## cubic CuPd2Sn (#225)
MS2 results
atomic volume: 15.1 A^3/atom

## orthorhombic Sn2PbSi5 (#35)
MS0 results
atomic volume: 25.4 A^3/atom